DFT results

| Formula | Space group | Functional | Calculated bandgap [eV] |
|---|---|---|---|
| Rh2CuAgO4 | P-6m2 | r2SCAN+U | 1.00 |